First-principles data

Calculations on a vanadium interstitial defect in elemental silicon-I (charge 0, spin 5/2, about Td symmetry, nucleus: Si with 4 Si at 2.31 to 2.41 Å and 1 V at 2.49 Å, 2.49 Å from the atom with the most spin, mean of 4 alike) with HSE (remark: the ground state is unsure) yield a spin density integrated over the atom's Voronoi cell of 0.166 electrons, a s-orbital spin population in the atom's PAW sphere of -0.003 electrons, a spin-up minus spin-down p occupation in the atom's PAW sphere of 0.031 electrons and a d contribution to the site's PAW-sphere spin magnetisation of 0.013 electrons.